Computed values

## orthorhombic RuPt2 (space group Immm), neutral vacant Pt site, Pt-rich environment, 27 atoms per supercell
MS2 results
remark: doubtful: it includes the strain energy of another functional's geometry
formation energy: 2.13 eV